DFT results

Q: What does r²SCAN+rVV10 give for the reaction Si-C + NH3 → Si-NH2 + H-C of one molecule with one Si-C bond in organosilicate glass (SiCOH) with 25% of its bridges as Si-CH2-Si (Si32C16O48H32 model) (single typical site: bond length 1.85 Å, Si under attack with 2 O and 2 C neighbors, departing C with 2 H and 2 Si neighbors and angles to the bond of 110°, 110° and 111°) (remark: this method missed its lab check on reaction energies; the glass is a bond-switching model)?
A: The reaction energy relative to the gas-phase molecule and the pristine glass (negative = exothermic) is 0.16 eV.

Q: What does HSE give for Fe on Ga's site in InGaZnO4 [P2/m] (Ga and Zn ordered in rows, charge +1, spin 2, about Cs symmetry, nucleus: Fe with 5 O at 1.81 to 1.98 Å, part of the defect and with the most spin)?
A: The spin density integrated over the atom's Voronoi cell is 3.584 electrons, the atomic s spin population ρs (PAW sphere) is 0.015 electrons, the p-orbital spin population in the atom's PAW sphere is 0.056 electrons and the d contribution to the site's PAW-sphere spin magnetisation is 3.475 electrons.

Q: What does a mean-field microkinetic model on optB88-vdW//rev-vdW-DF2 (worse than guessing on published processes) give for thermal ALD of Mo on Mo(110) from MoOCl3, then O2 (doses: 10 Pa for 2 s then 100 Pa for 10 s, with 5 s purges) (remark: this model missed its lab check; saturation is unsure, as dense layers rebuild the surface; no growth of Mo, with solid MoO2 favoured; that may be false, as this functional puts deposition too far uphill; the outcome rests on a by-product's vapour pressure, which is very unsure)?
A: The net Mo GPC at 100 °C is 0.00 atoms/nm².

Task: estimate the transition-state theory on optB88-vdW//r²SCAN+rVV10 result for the reaction Mo(NtBu)2(NMe2)* + H2 → MoH(NtBu)2* + HNMe2 on methylated amorphous SiO2 (a model of SiOCH), with 2.8 Si-CH3 and 1.4 OH per nm², carrying the product of O-H* + Mo(NtBu)2(NMe2)2 → O-Mo(NtBu)2(NMe2)* + HNMe2 (1.45 nm² surface unit cell, gas-phase pressure of 10 Pa) (remark: not checked against measurements; one patch of a glass that a learned potential made; the reference surface relaxed to a lower form; the slab may have a lower form).
Answer: Arrhenius activation energy referenced to the adsorbed state at 250 °C 1.34 eV, log10 of the rate constant from the adsorbed state in s⁻¹ at 250 °C -2.4, log10 kr (reverse reaction, kr in s⁻¹) at 250 °C 0.1, Ea,des of the gaseous product at 250 °C (Arrhenius) 1.03 eV, log10 k in s⁻¹ for the product desorption step at 250 °C 7.5 and log10 of the reactive sticking probability at 250 °C -15.5

Task: estimate the rev-vdW-DF2//r²SCAN+rVV10 result for the reaction O-SiMe3* + ZnEt2 → O-ZnEt* + SiMe3Et (inhibitor's displacement; following O-H* + SiMe3(NMe2) → O-SiMe3* + HNMe2; the grafted Si is bonded to one O of the surface) on hydroxylated α-Al2O3(0001), with 15.3 bridging OH per nm² (1.37 nm² cell) (remark: not checked against measurements; a lower path may exist).
Answer: Ea (relative to the adsorbed state) 3.38 eV, saddle-point energy relative to the separated reactants 2.79 eV, reverse reaction barrier relative to the adsorbed product state 3.29 eV and energetic span δE, max(Ej − Ei) with state j after state i, desorption included 3.38 eV

Task: estimate the rev-vdW-DF2//r²SCAN+rVV10 result for the reaction N-H* + Hf(OiPr)4 → N-Hf(OiPr)3* + iPrOH (Hf(OiPr)4 = tetraisopropoxohafnium) on β-Si3N4(0001) with 6.0 OH/nm² and 6.0 NH/nm² (1.50 nm² supercell) (remark: r2SCAN+rVV10 missed its lab check on barriers; a lower path may exist; the slab has a lower form).
Answer: activation energy Ea referenced to the adsorbed state 1.16 eV and ETS − E(separated reactants) -0.25 eV

Q: What does rev-vdW-DF2 with spin-orbit coupling give for a 5-layer stack of WSe2 in AbA CaC AcA BaB AbA stacking (atomic planes listed from the bottom, A/B/C for anions and a/b/c for cations) (remark: not checked against measurements)?
A: The VBM at K relative to the vacuum level above is -4.979 eV, the fraction of the VBM state localized on layer 1 from the bottom is 99 %, the fraction of the VBM state localized on layer 2 from the bottom is 1 %, the fraction of the VBM state localized on layer 3 from the bottom is 0.00 %, the fraction of the VBM state localized on layer 4 from the bottom is 0.00 % and the fraction of the VBM state localized on layer 5 from the bottom is 0.00 %.

Task: estimate the r²SCAN result for the C-P pair (interstitial C and P on Cu's site) in Cu [Fm-3m] (108-site supercell, 3.37 Å apart, sharing 3 host neighbours, C beside 6 Cu).
Answer: change in relaxation volume upon pair formation 0.8 Å³, largest displacement among the host lattice atoms 0.15 Å, net Bader charge of carbon -0.95 e, d_min(C-Cu) 1.89 Å, net Bader charge of phosphorus -0.54 e and d_min(P-Cu) 2.40 Å

Task: estimate the harmonic transition-state theory on r²SCAN+rVV10//rev-vdW-DF2 result for the reaction cyclo[CCHCHCHCH]* → CHCHCHCHC* on Si-terminated tetragonal MoSi2(112) (remark: the same calculation in rev-vdW-DF2 missed its lab check on barriers; the surface itself rearranges; the barrier may be too low, as DFT didn't follow the whole path).
Answer: log10(k_rev/s⁻¹) at 300 °C 3.4

Q: What does LAK ΔSCF on r²SCAN geometries give for an O atom (bonded to 2 Hf at 2.03 to 2.29 Å and 1 Zr at 2.07 Å; 4.4 Å into the orthorhombic Hf0.5Zr0.5O2 from the electrode's outer plane that the polarization points away from) in a stack of o-phase Hf0.5Zr0.5O2 with W(001) top and bottom electrodes (remark: atoms' shifts narrowly missed their lab check; one small model of the interface; the shift's zero is unsure by a few tenths of an eV)?
A: The O 1s CLS (ref. mean BE in o-Hf0.5Zr0.5O2, 3–5.5 Å away from the metal) is -0.29 eV.

Q: What does transition-state theory with Eckart tunneling on ωB97M-V//ωB97X-D3(BJ) give for the gas-phase reaction H2O + cyclo[CH2SiH2CH2SiH2] → CH3SiH2CH2SiH2OH (second reactant: a molecular model of a carbosilane ring of two Si; surface modeled: a low-k organosilicate) (remark: not checked against measurements)?
A: The log10 of the high-pressure-limit rate constant (cm³ molecule⁻¹ s⁻¹) at 100 °C is -31.4, the log10 of the high-pressure-limit rate constant (cm³ molecule⁻¹ s⁻¹) at 200 °C is -27.5, the log10 of the high-pressure-limit rate constant (cm³ molecule⁻¹ s⁻¹) at 300 °C is -25.0 and the log10 of the high-pressure-limit rate constant (cm³ molecule⁻¹ s⁻¹) at 400 °C is -23.2.

Q: What does r²SCAN with semicore states give for an O atom (bonded to 3 In and 1 Zn at 2.02 to 2.26 Å) (the 3rd highest in coupling of 3 such) in amorphous In-Ga-Zn oxide (In:Ga:Zn = 3:1:2) (defect-free, quenched sample 4) (remark: such values missed their lab check; a learned potential made the glass)?
A: The ¹⁷O quadrupolar coupling constant C_Q is -2.10 MHz.

Q: What does dielectric-dependent r²SCAN hybrid on r²SCAN geometries give for Sb substituting for Si at the interstitial-type Frank partial in silicon (Si) [Fd-3m] (Burgers vector 1/3⟨111⟩, line along ⟨110⟩, fault plane (111), core structure: 5/7 ring, with every atom fourfold, one defect per 15.4 Å of line) (remark: the same calculation in r2SCAN missed its lab check)?
A: The Eb to the dislocation (q = +1, Eb > 0 attractive) is 0.49 eV.

Q: What does r²SCAN+rVV10//rev-vdW-DF2 give for BF3 adsorbed on the W (110) facet (remark: the same calculation in rev-vdW-DF2 missed its lab check on binding energies)?
A: The harmonic ΔG_ads at 200 °C, 10 Pa is 0.25 eV, the harmonic ΔG_ads at 300 °C, 10 Pa is 0.50 eV and the harmonic ΔG_ads at 400 °C, 10 Pa is 0.73 eV.

Task: estimate the TASK on r²SCAN geometries result for P42/mnm SnO2 with [Sb_Sn] = 1.7×10²¹ cm⁻³ (6.25% of Sn sites) (periodically repeated neutral dopants, lattice constants fixed at the undoped r2SCAN values, no SOC) (remark: not checked against measurements).
Answer: Fermi velocity relative to that of the undoped band, corrected for supercell zone folding 1.01, Bloch spectral weight of the unfolded band at the Fermi level EF 86 %, Sb-projected weight of the band at EF 14 % and fraction of the band on the replaced host atom prior to doping, at the Fermi surface 3.3 %

Task: estimate the r²SCAN+rVV10//rev-vdW-DF2 result for cyclo[C(CHCH2)CHCHCHCH]* on Ni-terminated δ-Ni2Si(100) (b < a < c setting) (remark: the same calculation in rev-vdW-DF2 missed its lab check).
Answer: formation energy w.r.t. CH4(g) + H2(g) 6.85 eV